First-principles data

- α-cristobalite SiO2(101) with 4.9 single Si-OH groups per nm², reaction O-AlEt2* + NH3 → O-AlEt(NH2)* + C2H6 (co-reactant's ligand exchange; following O-H* + AlEt3 → O-AlEt2* + C2H6; the grafted Al is bonded to one O and one OH of the surface), A = 1.63 nm² per surface cell: r²SCAN+rVV10 (remark: this method missed its lab check on barriers) activation barrier from the adsorbed state 0.75 eV, relative energy of the transition state (zero = separated reactants) -0.29 eV, reverse activation energy from the adsorbed products 0.58 eV
- Si(100)-(2×1), with one H on each dimer atom, etch step (*Ge)2(*GeH)SiH + HCl(g) → (*Ge)(*GeH)SiHCl + *GeH (HCl breaking the Si-Ge back bond; Ge in place of three of the site's Si neighbours), 1.18 nm² cell: ωB97M-V//r²SCAN+rVV10 (remark: r2SCAN+rVV10 missed its lab check on barriers; a lower path may exist; other bonds change too) intrinsic activation energy (relative to the adsorbed reactant) 1.41 eV, apparent activation barrier relative to the separated reactants 1.22 eV, largest cumulative energy rise between any state and a later one on the reaction pathway 1.42 eV